Simulation summary

[DFT-LDA] m-zirconia (remark: doubtful: it includes the strain energy of another functional's geometry): energy relative to the fluorite structure = -31.01 meV/atom